Computed values

formula  symmetry  method  result
MgCdTe₂  Pm  r²SCAN+rVV10  elastic constant (C44) 9.1 GPa; elastic constant (C55) 7.5 GPa; elastic constant (C66) 10.6 GPa; elastic constant (C15) 3.3 GPa; elastic constant (C25) -3.5 GPa; elastic constant (C35) -0.2 GPa
Na2BCl5  Cm  r²SCAN+rVV10  energy above hull 91 meV/atom; cohesive energy 3.46 eV/atom; density 1.87 g/cm³
LaCeCd2As2O2  P4mm  r2SCAN  energy of formation -1.97 eV/atom
Pd₂AgTl  P4/mmm  r2SCAN  volume 17.2 Å³/atom
Ti₂Sn  Pnma  r2SCAN  resistivity times mean free path along worst axis 66.5 ×10⁻¹⁶ Ω m²
V₂FeCoIr₂Al₂  P4̄m2  r2SCAN  colour CIELAB (L*) 76; colour CIELAB (a*) 1; colour CIELAB (b*) -7; colour CIELAB (C*) 7
Rb₆Sn₅I₆F₁₀  C2/m  r²SCAN+rVV10 shifted to the HSE06 gap  refractive index at 589 nm (at 48° from c) 2.00; refractive index at 589 nm (at 29° from a) 2.21; refractive index at 589 nm (along b) 3.33
La₂OSe₂  Ibam  r2SCAN  elastic constant (C44) 27.1 GPa; elastic constant (C55) 36.4 GPa; elastic constant (C66) 32.4 GPa